Relaxed structures from a DFT study of a recoiling Mo atom in MoS2; 2H polytype, bonded to 6 S, 150-atom cell at 0 K, at r2SCAN+rVV10's lattice, 65° from pointing at a bonded neighbour, on a line that passes 1.4 Å from the Mo atom 2.8 Å ahead

They can include metastable forms, forms that only their symmetry keeps from distorting, and reference structures, such as a clean host or a free molecule. Many lattices were held, and may come from another functional. Learned potentials proposed many of the starting structures, and made any amorphous part.

A supercell after a recoil (50 Mo and 100 S atoms), relaxed in r2SCAN:
150
Lattice="6.3464 5.4961 -12.4355 1.5866 8.2442 12.4355 15.8659 0 0" pbc="T T T"
S 8.231 6.478 -10.886
S 17.662 6.496 -10.872
S 20.84 6.476 -10.808
Mo 11.384 4.657 -9.394
Mo 14.509 4.676 -9.346
Mo 17.658 4.664 -9.324
Mo 20.815 4.654 -9.277
Mo 19.269 7.33 -9.305
Mo 12.928 7.447 -9.3
Mo 16.086 7.426 -9.326
Mo 8.223 4.72 -9.241
Mo 9.749 7.368 -9.24
S 7.749 6.755 -7.997
S 19.222 3.731 -7.755
S 9.844 3.802 -7.761
S 12.945 3.754 -7.797
S 16.077 3.757 -7.779
S 11.348 6.418 -7.754
S 14.518 6.504 -7.779
S 17.642 6.487 -7.769
S 6.558 3.78 -7.735
S 20.711 6.43 -7.685
Mo 9.347 5.814 -6.65
S 4.947 4.71 -4.662
S 11.296 4.708 -4.667
S 14.489 4.699 -4.66
S 17.652 4.703 -4.657
S 8.162 4.774 -4.671
S 9.674 7.392 -4.67
S 12.893 7.445 -4.663
S 16.072 7.447 -4.656
S 8.12 10.206 -4.661
S 11.309 10.201 -4.671
S 14.484 10.195 -4.66
S 17.66 10.195 -4.652
S 6.54 7.455 -4.633
S 19.241 7.451 -4.648
S 20.826 10.199 -4.648
Mo 3.372 3.784 -3.109
Mo 6.538 3.786 -3.13
Mo 9.724 3.785 -3.103
Mo 12.9 3.783 -3.113
Mo 16.07 3.783 -3.103
Mo 4.956 6.535 -3.092
Mo 11.31 6.531 -3.104
Mo 14.48 6.53 -3.107
Mo 17.653 6.531 -3.1
Mo 6.544 9.286 -3.091
Mo 9.716 9.29 -3.129
Mo 12.889 9.279 -3.114
Mo 16.068 9.28 -3.104
Mo 19.241 9.282 -3.092
Mo 8.105 6.552 -3.046
S 3.375 1.952 -1.555
S 6.542 1.962 -1.567
S 9.719 1.955 -1.554
S 12.897 1.958 -1.55
S 4.962 4.69 -1.555
S 8.122 4.686 -1.553
S 11.312 4.7 -1.556
S 14.48 4.697 -1.551
S 16.064 7.447 -1.551
S 9.73 7.468 -1.552
S 12.894 7.451 -1.555
S 8.145 10.204 -1.554
S 11.298 10.198 -1.567
S 14.473 10.198 -1.559
S 16.071 1.952 -1.547
S 17.654 4.696 -1.547
S 19.233 7.447 -1.54
S 6.52 7.466 -1.515
S 17.649 10.201 -1.548
S 20.825 10.207 -1.54
S 16.101 9.265 1.539
S 14.539 11.995 1.509
S 17.682 12.005 1.538
S 4.979 1.037 1.562
S 8.146 1.036 1.558
S 3.373 3.738 1.638
S 13.012 3.715 1.601
S 6.579 3.763 1.579
S 9.776 3.767 1.563
S 16.122 3.785 1.634
S 4.998 6.495 1.582
S 8.176 6.509 1.571
S 11.351 6.494 1.563
S 14.519 6.539 1.563
S 17.694 6.522 1.577
S 6.599 9.27 1.582
S 9.753 9.265 1.577
S 12.9 9.268 1.557
S 19.276 9.257 1.554
S 11.318 12.01 1.561
S 20.85 11.994 1.576
S 8.174 12.058 1.637
Mo 4.999 4.666 3.148
Mo 8.181 4.676 3.125
Mo 11.376 4.662 3.117
Mo 14.601 4.73 3.13
Mo 6.587 7.426 3.125
Mo 9.765 7.422 3.125
Mo 12.925 7.441 3.109
Mo 19.276 7.444 3.12
Mo 16.101 7.459 3.112
Mo 8.183 10.183 3.146
Mo 11.325 10.164 3.135
Mo 14.515 10.182 3.09
Mo 17.68 10.18 3.098
Mo 20.846 10.166 3.12
Mo 17.692 4.727 3.162
S 12.998 3.724 4.646
S 3.389 3.779 4.705
S 6.601 3.771 4.688
S 9.784 3.758 4.667
S 4.998 6.518 4.676
S 8.178 6.509 4.673
S 11.363 6.492 4.667
S 14.516 6.562 4.667
S 17.69 6.571 4.681
S 9.758 9.242 4.688
S 6.579 9.259 4.676
S 12.937 9.26 4.656
S 16.095 9.283 4.656
S 19.258 9.268 4.668
S 16.097 3.93 4.754
S 6.548 7.449 7.77
S 9.724 7.449 7.775
S 12.897 7.449 7.78
S 3.371 7.452 7.771
S 16.064 7.451 7.78
S 4.957 10.198 7.771
S 8.132 10.196 7.764
S 11.31 10.202 7.773
S 14.487 10.193 7.776
S 17.655 10.197 7.779
Mo 1.787 6.537 9.327
Mo 4.959 6.535 9.32
Mo 8.133 6.534 9.324
Mo 11.309 6.535 9.331
Mo 14.482 6.537 9.337
Mo 3.376 9.28 9.329
Mo 6.546 9.282 9.319
Mo 9.72 9.289 9.321
Mo 12.896 9.286 9.329
Mo 16.07 9.282 9.333
S 3.376 7.449 10.881
S 6.544 7.451 10.875
S 9.716 7.456 10.876
S 12.893 7.455 10.885
S 16.071 7.453 10.89
